Computed values

According to RPBE on r2SCAN geometries, vacancy-mediated Ta diffusion in VN (vanadium(III) nitride) [P-6m2, no. 187] (on V's site, paired with a vacancy of V) (remark: not checked against measurements; activation energies built on it missed their lab check) has a migration barrier (within the (001) plane) of 3.03 eV, a upper bound on the migration barrier (in all three dimensions) of 3.53 eV and a top of the highest hop in which the guest moves (above the lowest guest-vacancy pair) of 3.03 eV.
At the r2SCAN meta-GGA level, Al diffusing interstitially in TiSi (titanium monosilicide) [Pnma, no. 62] (axes b < c < a) (remark: not checked against measurements) shows a migration barrier (along [100]) of 2.25 eV, a migration barrier (in all three dimensions) of 2.30 eV, a solution energy at the highest saddle (against bulk Al) of 6.56 eV, an energy of the true interstitial above the lowest form, where it takes a host atom's site of 0.52 eV and a migration barrier as a true interstitial, never resting on a host atom's site of 1.77 eV.
At the optB86b-vdW on r2SCAN geometries level, In diffusing interstitially in Ti2AlN [P63/mmc, no. 194] (remark: not checked against measurements) shows a migration barrier (within the (001) plane) of 0.90 eV, a upper bound on the migration barrier (in all three dimensions) of 11.85 eV and a solution energy at the highest saddle (against bulk In) of 3.45 eV.
At the DFT (PBEsol) level, diffusion of the pair of substitutional Zn and a vacancy on Ni sites along the Σ5 (310)[001] symmetric tilt grain boundary in CsCl-type NiAl (remark: not checked against measurements; a lower path may exist) shows a migration barrier (along [001]) of 1.46 eV, a migration barrier (along [1-30]) of 3.65 eV, a migration barrier in the easiest direction minus the bulk's of -1.21 eV and a migration barrier in the easiest direction minus the bulk's, plus the segregation energy of -2.38 eV.